Computed values

- trigonal TiNb5Al2C4 (P-3m1), Al_C^{0} (next to 6 Nb), 48-atom cell, from the pure elements: SG4 (remark: doubtful: it includes the strain energy of another functional's geometry) E_form 5.38 eV
- KCdBiCl6 (P312), (11-20) surface, 6.9 Å film: GGA-PBEsol E_vac − E_VBM 7.29 eV
- cubic Cr3Al (Pm-3n), Sn_Al, 1 in 8: r²SCAN substitutional energy 1.50 eV
- tetragonal InGa4P3As2 (I-4m2): r²SCAN unit-cell parameter a 3.967 Å, unit-cell parameter c 28.27 Å